Computed values

monoclinic RbCrGeS3 (space group P2_1/m, #11) was studied in DFT (r2SCAN), where its magnetic moment per atom equals 0.50 μB/atom.